Within DFT-PBEsol, cubic VIr₃ (space group Pm3̄m, No. 221) (-1.5% uniaxial strain parallel to [001]) (remark: without LO-TO splitting) is found to have a highest zone-center phonon of 194 cm⁻¹.

trigonal Ga₃P₂As (space group P3m1, No. 156) (biaxial ε_∥ = -1.5%, (0001) plane) was studied in DFT-r2SCAN, where its strain normal to the (0001) plane equals 0.686 %.